Calculated properties

Within r2SCAN on PBEsol geometries, randomly placed Sn atoms on Ta sites in Ta (Im3̄m, #229) (6.0 per 100 lattice sites) is found to have a rough share of the projected density of states at the Fermi level (on Ta) of 99 % and a rough share of the projected density of states at the Fermi level (on Sn) of 1 %.